Calculated properties

r²SCAN+rVV10 gives the etch step (*O)2Si(OH)2 + H2O(g) → (*O)Si(OH)3 + *OH (H2O breaking the Si-O back bond, with a neighbouring group of the surface as the proton's relay) on amorphous SiO2 with 4.1 OH per nm² (at a site where one Si atom starts bonded to O at 1.60, O at 1.63, O at 1.64, O at 1.64 Å, 1.45 nm² cell) (remark: one patch of a glass that a learned potential made; one site of one small amorphous model; the surface is metastable, as it has a lower form) a lower bound on the transition state's imaginary frequency of 37 cm-1.